DFT results

α-Al<sub>2</sub>O<sub>3</sub> (R-3c), complex formed by a Cl-on-O substitution and a vacancy on the Al sublattice, charge -1, spin 1/2, about C1 symmetry, nucleus: Al with 6 O at 1.82 to 1.99 Å, 1.93 Å from the atom with the most spin; HSE06 (remark: the isotropic part lacks core polarization); smallest-magnitude principal component of A(²⁷Al): -20.1 MHz; intermediate-magnitude principal value of the ²⁷Al hyperfine tensor: -23.2 MHz; largest-magnitude principal value of the ²⁷Al hyperfine tensor: -23.4 MHz
clean Mo(110) single-crystal surface, ordered monolayer of the sulfonic acid C18H38O3S (R-SO3H → RSO3* + ½ H2, R = octadecyl), 3.58 molecules per nm², 1 per cell; optB88-vdW on rev-vdW-DF2 geometries (remark: this kind of calculation missed its lab check; such changes were mostly too negative; noisy by about 0.05 eV); ΔWF upon coating: -2.68 eV
alpha-quartz SiO2 (P3221), Sn on Si's site next to interstitial O, charge +1, spin 1/2, about C1 symmetry, nucleus: Si with 4 O at 1.58 to 1.74 Å, 2.32 Å from the atom with the most spin; DD-PBE0 on HSE06 geometries; site spin magnetisation (Voronoi-cell integration): -0.001 electrons
a-InGaZnO (In:Ga:Zn = 1:1:4), O atom (neighbours Ga at 1.82 Å (which has 4 O), Zn at 1.92 Å (4 O), In at 2.15 Å (4 O); 2.68 Å from the defect) at an O vacancy (charge +2; the missing O was bonded to 2 Ga and 1 Zn; nearest metals Zn at 2.6 Å, Ga at 3.0 Å, Zn at 3.1 Å, Ga at 3.1 Å and In at 3.1 Å), 1 eV broadening, energy scale calibrated to ZnO's measured peak; r2SCAN with half a core hole (remark: not checked against measurements; a learned potential made the glass; includes a lasting rearrangement of the glass); O K-edge absorption intensity at the top of peak 1 of 3 (as a cross section): 1.10 Mb; O K-edge XAS peak cross-section (peak 2 of 3): 1.16 Mb; maximum cross-section of the 3rd of 3 peaks in the O K-edge absorption spectrum: 0.52 Mb